First-principles data

We ran r2SCAN meta-GGA on the substitutional-interstitial Cu-O pair (Cu on the Mo site) in cubic Mo (space group #229) (108-atom host supercell, defects separated by 1.96 Å, no host atom adjacent to both, 5 molybdenum atoms next to the oxygen) and found that its nearest O–Mo separation is 1.97 Å.